Compound  System  Theory  Remark  Result
reaction Zn(N(CH3)2)(C2H5)* → Zn(N(CH3)2)* + C2H5* on Mo(110)  -  RPBE//rev-vdW-DF2  -  reaction barrier measured from the adsorbed reactant 0.67 eV; ETS − E(gas-phase reactant) -0.70 eV
dissociation of Al(acac)* into Al* and acac* on Ru(0001)  acac: acetylacetonate  RPBE//rev-vdW-DF2  DFT didn't follow the whole path  reaction barrier measured from the adsorbed reactant 1.24 eV
CH2CH2CH2C* → CHCH2CH2C* + H* on Ir(111)  -  r2SCAN+rVV10//rev-vdW-DF2  the same calculation in rev-vdW-DF2 missed its lab check  reaction barrier measured from the adsorbed reactant 0.42 eV
the reaction AlH(acac)* → AlH* + acac* on Rh(111)  acac: acetylacetonate  optB88-vdW//rev-vdW-DF2  the same calculation in rev-vdW-DF2 missed its lab check  reaction barrier measured from the adsorbed reactant 1.80 eV
splitting of adsorbed SiFN(CH3)2 into adsorbed SiN(CH3)2 and one fluorine adatom on the silicon-terminated (10-11) plane of hexagonal MoSi2  -  RPBE//rev-vdW-DF2  -  reaction barrier measured from the adsorbed reactant 0.65 eV
reaction AlH3(N(CH3)3)* → AlH2(N(CH3)3)* + H* on Al/Ni-terminated NiAl(110) precovered with 3.2 CH2CHCH2 per nm²  0.94 nm² cell  optB88-vdW//rev-vdW-DF2  the same calculation in rev-vdW-DF2 missed its lab check on clean surfaces' barriers  reaction barrier measured from the adsorbed reactant 0.16 eV; ETS − E(gas-phase reactant) -1.28 eV; TS energy shift, covered minus clean surface, gas-referenced 0.44 eV
Mo(NH)I* decomposition to MoNI* + H* over Mo/N-terminated β-Mo2N(001)  -  optB88-vdW//rev-vdW-DF2  the same calculation in rev-vdW-DF2 missed its lab check; the program warned about an electronic state  reaction barrier measured from the adsorbed reactant 1.09 eV
CH3CH(CH3)NCCH3* → CH3CH(CH3)NCCH2* + H* on Ni/Si-terminated NiSi(111)  -  optB88-vdW//rev-vdW-DF2  the same calculation in rev-vdW-DF2 missed its lab check  reaction barrier measured from the adsorbed reactant 1.20 eV